Computed values

## CoCuCr4O8 [F-43m]
DFT-PBEsol results
remark: not the ground state; doubtful
net magnetic moment: 0.57 μB/atom